DFT results

the reaction Ru(C6H6)(tmm)* → Ru(tmm)* + C6H6* on Ru(0001) (tmm: trimethylenemethane) was studied in optB88-vdW//rev-vdW-DF2 (remark: this method puts whole depositions too far uphill), where its ΔrE for separately adsorbed species equals -2.63 eV.
Within RPBE//rev-vdW-DF2, the reaction MoO2(C2H5)I* → MoO2I* + C2H5* on Mo(110) (remark: this method puts whole depositions too far uphill; a bond is so stretched that an adsorbate may be little more than its pieces) is found to have a ΔrE for separately adsorbed species of -0.40 eV.